DFT results

We ran PBEsol on La2Br3Cl3 (P-6) (1 + 1 superlattice) (remark: doubtful) and found that its mean electron effective mass is 3.40 electron masses.
We ran PBEsol+D3(BJ) on BrClK₂ (#166) and found that its mean electron effective mass is 0.39 electron masses.
We ran PBE on S₃SnTeZr (#1) (1 + 1 superlattice) and found that its mean electron effective mass is 0.85 electron masses.
We ran PBE on ScNbO₄ (scandium orthoniobate) (#65) and found that its mean electron effective mass is 0.88 electron masses.
We ran SCAN on TaN (tantalum(III) nitride) (#109) and found that its mean electron effective mass is 0.46 electron masses.
When GeHfO₈SiZr (#82) (1 + 1 superlattice) is calculated with PBEsol, the mean electron effective mass is 1.58 electron masses.
When F₂NbO₄Ta (#51) (2 + 2 superlattice) is calculated with PBEsol (remark: doubtful), the mean electron effective mass is 0.53 electron masses.
When BaSrO4 (P4/mmm) (1 + 1 superlattice) is calculated with PBE+D3, the mean electron effective mass is 0.56 electron masses.
We ran PBE on chalcopyrite silver aluminium diselenide and found that its mean electron effective mass is 0.13 electron masses.
We ran LDA on AlAsGaP (#115) (4 + 4 superlattice) and found that its mean electron effective mass is 0.32 electron masses.
We ran SCAN on Cl₆Cs₂InTl (#225) (1 + 1 superlattice) and found that its mean electron effective mass is 0.38 electron masses.